DFT results

When WOCl$_4$(ads) → WCl$_4$(ads) + O(ads) on WSi$_2$(112) (tetragonal, Si termination, Cl precoverage 6.4 nm⁻²) (simulation cell of 1.24 nm² in the surface plane) is calculated with harmonic transition-state theory on RPBE//rev-vdW-DF2 (remark: the surface itself rearranges; the layer has a lower arrangement that the search missed; the saddle has no imaginary mode on a rigid slab; the layer rearranges into a higher form than its reference, and a lower one may exist; may include a further rebuilding of the surface; DFT didn't follow the whole path; the saddle is mainly another motion than the bond's breaking; may be too fast, as any rise to the separated fragments isn't counted; the reactant is unbound in this method, so this means little), the log10(k$_f$/s⁻¹) at 200 °C is -17.6, the log10(k$_f$/s⁻¹) at 300 °C is -12.6 and the log10(k$_f$/s⁻¹) at 400 °C is -9.0.

We ran DD-PBE0 on HSE06 geometries on a vanadium substitutional on Si adjacent to a Cl substitutional on C in 4H-SiC [P6$_3$mc] (4H polytype, charge +2, spin 1, on the quasi-cubic site of C and the quasi-cubic site of Si, about C3v symmetry, nucleus: Si with 4 C at 1.85 to 1.93 Å, 2.68 Å from the atom with the most spin, mean of 3 alike) (remark: the isotropic part lacks core polarization) and found that its A$_{iso}$(²⁹Si) is -17.5 MHz and its ²⁹Si anisotropic hyperfine parameter b (with A∥ = a + 2b) is -0.79 MHz.

We ran LAK with a full core hole on r2SCAN geometries on an O atom (of a hydroxyl; neighbours In at 2.19 Å (which has 6 O), In at 2.32 Å (6 O), In at 2.43 Å (7 O); H at 0.976 Å; 0.98 Å from the defect) at interstitial H (charge +1; as a hydroxyl; nearest metals In at 2.4 Å, In at 2.7 Å, In at 2.7 Å, In at 2.8 Å and In at 2.8 Å) in In$_2$O$_3$ in the amorphous phase (broadening = 1 eV, energy calibrated to expt. ZnO peak) (remark: such values missed their lab check; a learned potential made the glass) and found that its oxygen K-edge XAS onset (0.25 Mb cross-section threshold) is 533.12 eV, its intensity-weighted mean energy of the O K-edge absorption (528–548 eV) is 539.19 eV, its X-ray absorption peak energy E$_p$ (O K edge, 1st of 3 peaks) is 534.9 eV, its hν at the 2nd of 3 O K-edge absorption maxima is 538.9 eV and its O K-edge XAS peak energy E$_{peak}$ (3rd of 3) is 546.3 eV.

We ran RPBE//rev-vdW-DF2 on Al(EtCp)Cl2 adsorbed on Al-terminated Ni2Al3(10-11) (remark: the same calculation in rev-vdW-DF2 missed its lab check) and found that its E$_{ads}$ (negative if bound) is -1.27 eV and its formation energy referenced to solid Al and gas-phase CH$_4$, HCl and H$_2$ is 4.64 eV.